First-principles data

clean Ru(0001), bis(ethylcyclopentadienyl)ruthenium adsorbed on a full inhibitor layer of 3-hexyne (bound by hexyne → C6H9* + ½ H2; 3.2 per nm²), slab cell with a surface area of 1.57 nm² by r²SCAN+rVV10 (remark: not checked against measurements) → molecular adsorption energy (negative if bound) -0.77 eV
Zn segregated to the Σ11 (113)[1-10] symmetric tilt GB in face-centred cubic Cu, sitting substitutionally on Cu positions, solute excess counted as 1.18 solute atoms per nm² by r2SCAN meta-GGA → shortest Zn-Cu distance 2.54 Å, Bader charge of the Zn solute 0.25 e, expansion normal to the boundary, relative to the clean one 0.02 Å
gas-phase dissociative electron attachment e⁻ + P(OMe)3 → P(OMe)2⁻ + OCH3 by PBE0-D3(BJ)//ωB97X-D3(BJ) (remark: not checked against measurements) → thermochemical threshold energy at 0 K 3.22 eV
hydroxylated m-ZrO2(-111) at a bridging OH coverage of 4.5 nm⁻², surface Zr atom (bonded to 6 O, and to O of the adsorbate; 1.7 Å below the adsorbate-free surface's top heavy atom) beside reacted CF3COOH (split into C2F3O2 (on Zr) and H (on O)), adsorbate coverage of 0.75 per nm² by r²SCAN ΔSCF on r²SCAN+rVV10 geometries (remark: its lab check passed, but had no case like this; its calibration, in a metal, may not carry over; other products may be lower; less sure for a transition metal in a compound) → core-level Zr 3d5/2 binding energy (from the vacuum level of the adsorbate-free surface, calibrated to one measured line) 186.31 eV
wurtzite AlN alloyed with Gd at 8.33% of the cation sites, (0001) film, +2% biaxial strain, Al44Gd4N48 SQS cell, homogeneous polarization switching via the h-BN-like structure by r²SCAN+rVV10 → spontaneous polarization (half the charge switched along c) 117.6 μC/cm², mean travel of the anions relative to the cations 1.088 Å, effective charge of an anion over its travel -3.03 e
clean Mo(110), N atom (bonded to 2 C and Ti) of intact adsorbed Ti(NMe2)4, adsorbate coverage of 0.89 per nm² by r²SCAN on r²SCAN+rVV10 geometries (remark: the hole is probably overscreened in this small cell; a charge-transfer final state, so the main line may lie higher) → Bader charge of N (with the core hole, counting its charge) -1.18 e, adsorbate's gain of Bader electrons with the core hole (which overstates the charge transfer) 0.78
hydrogen-terminated (100) surface of Si0.5Ge0.5 in the 2×1 reconstruction, each dimer atom singly capped, following adsorption of 1.6 oxygen atoms per square nanometer, removal of one surface atom as GeO(g), A = 1.23 nm² per surface cell by HSE06//r²SCAN+rVV10 (remark: not checked against measurements; a rebuilt layer, which a real surface needn't reach; an upper bound; one random arrangement of the alloy) → removal energy (at the easiest site found, with any ligands taken from the surface) 4.96 eV
RhB [P63/mmc] by r²SCAN+SOC + Boltzmann transport (remark: the same calculation in r2SCAN missed its lab check) → phonon-limited resistivity at 373 K (along a) 11.6 μΩ cm, phonon-limited resistivity at 373 K (along c) 7.62 μΩ cm, phonon-limited resistivity at 373 K (averaged over directions) 9.86 μΩ cm
gaseous bis(N,N'-diisopropylacetamidinato)magnesium (Mg(iPr-amd)2), C atom (bonded to 2 N and C; one of 2 alike), one molecule in free space by r²SCAN on r²SCAN+rVV10 geometries → Bader charge of C (ground state) 1.20 e, Bader charge of C (with the core hole, counting its charge) -0.20 e
gas-phase oxidative addition of Si2H6 to Rh(CH2CHCH2)(CO)2 to form Rh(CH2CHCH2)(SiH3)2(CO)2 by ωB97M-V//ωB97X-D3(BJ) (remark: this method missed its lab check on activation energies) → activation enthalpy at 298 K (from separated reactants, singlet path) 27.5 kJ/mol
near-interface N dangling bond back-bonded to two Si for Si3N4 on Si(001), in the silicon, 0.1 Å away from interface 2 by HSE06 hybrid DFT (remark: one site in one model; shallow levels aren't counted) → stable charge with the Fermi level at the VBM of Si 0.00 e, stable charge with the Fermi level at the CBM of Si -1 e
corundum (Al2O3), Mg_Al-V_O pair, charge 0, spin 1/2, about C1 symmetry, nucleus: Al with 5 O at 1.80 to 1.96 Å, 2.91 Å from the atom with the most spin by r²SCAN on HSE06 geometries → quadrupole coupling eQVzz/h of ²⁷Al 4.14 MHz, net spin on the atom (in its Voronoi cell) 0.137 electrons